Computed values

r2SCAN run on tetragonal Pd₈Nb (I4/mmm, No. 139) finished: temperature coefficient of resistivity at room temperature = 0.36 % per K, resistivity ρ at T = 77 K = 1.4 μΩ-cm, 8 nm wire resistivity at room temperature along the best of three axes = 20 μΩ-cm, current-weighted MFP at room temperature = 16 nm, τ_Drude (300 K) = 24 fs, carrier thermal conductivity at room temperature according to the Wiedemann–Franz law = 86 W m⁻¹ K⁻¹